ZrTe5 (010) deposited on Ag3PSe4 (010); r2SCAN+rVV10 (remark: this method failed a lab check: work of separation); W_sep 0.254 J/m2
1L-MoSe2/1L-Sb2Te3; r2SCAN+rVV10 with HSE06 band edges; barrier height for electrons going from Sb2Te3 to MoSe2 0.635 eV